Calculated properties

r2SCAN molecular dynamics gives the recoil ejection of GeCl from the surface of Cl-terminated Si0.5Ge0.5(100)-(2×1) (one Cl per dimer atom) (kick 50° from the outward normal at a random open azimuth to the group GeCl as a whole, which has 2 Ge-Ge and 1 Ge-Si bonds to the surface and whose Ge lies 2.05 Å below the highest atom, 1.22 nm² cell at 0 K) (remark: not checked against measurements) an estimated outward translational kinetic energy of emitted GeCl far from the surface, given a recoil of 8.153 eV of 0.09 eV, an estimated outward translational kinetic energy of emitted GeCl far from the surface, given a recoil of 8.602 eV of 0.23 eV and an estimated outward translational kinetic energy of emitted GeCl2 far from the surface, given a recoil of 10.68 eV of 0.32 eV.